## Li2HOI (Pnma, No. 62)
PBEsol+D3(BJ) results
m_e*: 0.40 m_e

## Zn4CdSe5 (I-4m2, No. 119), -1.2% (001) biaxial strain
LDA results
m_e*: 0.08 m_e

## rutile-type CaBr2, -1% [110] uniaxial strain
rSCAN results
m_e*: 0.73 m_e

## AlInSc2N4 (R-3m, No. 166), +1.2% (0001) biaxial strain
PBEsol results
m_e*: 0.53 m_e

## TiZrSr2O6 (P4mm, No. 99), under 6 GPa pressure
PW91+U results
m_e*: 0.62 m_e

## InSc3N4 (P-43m, No. 215), +0.5% (111) biaxial strain
PBE results
m_e*: 0.32 m_e

## TiAlCaLaO6 (F-43m, No. 216)
PBEsol results
remark: doubtful
m_e*: 1.08 m_e

## GaB4N3As2 (Cm, No. 8)
rev-vdW-DF2 results
remark: doubtful
m_e*: 0.78 m_e